First-principles data

Ga2AlP2As (P-3m1, #164) | HSE03 (remark: without LO-TO splitting) | top optical phonon: 290 cm-1
TeS2 (R-3m) | rev-vdW-DF2 | volume: 24.9 Å³/atom